Calculated properties

r2SCAN predicts that a Sb_Se center in ordered Mg0.25Zn0.75Se (P-43m, #215) (sublattice concentration 1/16) has a substitution energy of 3.07 eV.
r2SCAN predicts that a neutral Cr-on-Mo antisite (next to 2 Cr, 8 Ir and 2 Mo) in Mo2CrIr5 (Amm2) (32-atom cell) has a density of states within about 0.4 eV of the Fermi level of 0.674 states/eV per atom.
optB86b-vdW predicts that a neutral Va_Ta center in TaWRu6 (P4/mmm, #123) (32-site supercell, all Δμ = 0 relative to the elemental phases) (remark: doubtful: it includes the strain energy of another functional's geometry) has a formation energy of 4.81 eV.
r²SCAN+D4 gives the (100) surface of Na4InBr5 (I4/m) (14.4 Å film) a theoretical band gap of 2.24 eV.
LDA gives CsHgFCl2 (P2_1/m, #11) a mean electron effective mass of 0.50 m_e.
mBEEF predicts that Sn2Si5C6Ge (Cm, #8) (remark: doubtful: it includes the strain energy of another functional's geometry) has a formation energy of 0.23 eV/atom.
PBEsol gives a neutral Ti-on-W antisite in TiNbWAl (F-43m) (32-atom cell, from the pure elements) a formation energy of 0.42 eV.
PET-OMat-S (machine-learned potential) gives Hf2TiGa2 (P4/mbm) (remark: without LO-TO splitting) a highest zone-center phonon frequency of 248 cm-1.
HSE06 predicts that an In_Sn center in BaCrSn2F8 (P-1, #2) (sublattice concentration 1/6) has a theoretical gap between filled and empty levels of 1.696 eV, a net spin moment of the cell of 11 μB and a largest spin moment on one atom of 3.183 μB.
PBEsol gives ScPtAu (I4mm, #107) a density of states within about 0.4 eV of the Fermi level of 0.475 states/eV per atom, a shear modulus (Hill average) of 42.66 GPa, a Young's modulus (Hill average) of 117.2 GPa, an elastic constant C11 of 172.6 GPa, an elastic constant C12 of 155.4 GPa and an elastic constant C13 of 122.7 GPa.
PBEsol predicts that Sc5RhIn4 (P4/mmm, #123) has a shear modulus (Hill average) of 41.82 GPa, a Young's modulus (Hill average) of 107.2 GPa, an elastic constant C11 of 125.0 GPa, an elastic constant C12 of 52.50 GPa, an elastic constant C13 of 67.78 GPa and an elastic constant C33 of 108.7 GPa.
optB88-vdW gives a neutral Te_W center (site 1 of 4) in TaW4S9Te (R3m, #160) (45-site supercell, all Δμ = 0 relative to the elemental phases) (remark: doubtful: it includes the strain energy of another functional's geometry) a formation energy of 6.28 eV.
HSE06 gives the hexagonal yttrium(III) oxide(10-11) surface (P-3m1, #164) (16.6 Å thick layer) a mean distance to the nearest neighbour of 2.186 Å, a distance between the film's outermost nuclei of 15.52 Å and a shortest distance between two atoms of 2.021 Å.
HSE12s gives N substituting for O (1-fold site) in a sheet of ZrW2O8 (1 in 24) (remark: doubtful: the cell isn't fully relaxed) an ionization energy of 8.86 eV.
PET-OMat-S (machine-learned potential) predicts that LaPrMo4Si4C2 (I4/mmm) has a formation energy of -0.48 eV/atom.
HSE06 gives a Fe_Rh center in Rh2CuGe (Fm-3m, #225) (sublattice concentration 1/16) (remark: doubtful) a density of states within about 0.4 eV of the Fermi level of 0.234 states/eV per atom.